formula  symmetry  case  experiment  theory  result
Bi2TeSe2  R3m  at 300 K  Bi2TeSe2 (R-3m): thermal conductivity = 1.45 W/(m K) (n-type, conductivity 8.3e4 S/m), thermal conductivity = 1.45 W/(m K) (n-type)  r²SCAN+rVV10  lattice thermal conductivity (a) 2.1 W/(m K); lattice thermal conductivity (b) 2.1 W/(m K); lattice thermal conductivity (c) 0.66 W/(m K)
Cr2GaScO6  R3  at 300 K  -  r²SCAN+U  frequency below which heat is carried in 100 nm grains (50%) 122 cm-1; frequency below which heat is carried in 100 nm grains (90%) 279 cm-1
Ba2Ag2TeSF2  P4mm  holes  -  r²SCAN with spin–orbit coupling  highest power factor over relaxation time (300 K) 5.4 ×10¹⁰ W/(m K² s); highest power factor over relaxation time (600 K) 16 ×10¹⁰ W/(m K² s); highest power factor over relaxation time (900 K) 30 ×10¹⁰ W/(m K² s)
Rb2Ge2S5  C2/c  -  -  r²SCAN+rVV10  rms displacement at 298 K (S, a) 0.160 Å; rms displacement at 298 K (S, b) 0.159 Å; rms displacement at 298 K (S, c) 0.160 Å